Simulation summary

With r2SCAN with spin–orbit coupling, we obtain for hole transport in TaBaS3 [No. 194] (remark: The undoped crystal's own electrons and holes change the coefficient by 10 μV/K or more up to 10²¹ per cm³ at 300 K, up to 10²¹ at 600 K and up to 10²¹ at 900 K, and the second set's often at heavier doping and lower temperature too. Those values, of which some even have their sign reversed, hang on the overlap, and on giving electrons and holes the same relaxation time. r2SCAN can close a real gap) a Seebeck coefficient at 900 K (doping 1e+18 per cm³) of 4 μV/K, a Seebeck coefficient at 900 K (doping 1e+19 per cm³) of 4 μV/K, a Seebeck coefficient at 900 K (doping 1e+20 per cm³) of 3 μV/K and a Seebeck coefficient at 900 K (doping 1e+21 per cm³) of -3 μV/K.
With HSE06 with spin–orbit coupling, we obtain for electrons as charge carriers in Ta4SrO11 [No. 182] a Seebeck coefficient at 900 K (doping 1e+18 per cm³) of -759 μV/K, a Seebeck coefficient at 900 K (doping 1e+19 per cm³) of -561 μV/K, a Seebeck coefficient at 900 K (doping 1e+20 per cm³) of -363 μV/K and a Seebeck coefficient at 900 K (doping 1e+21 per cm³) of -174 μV/K.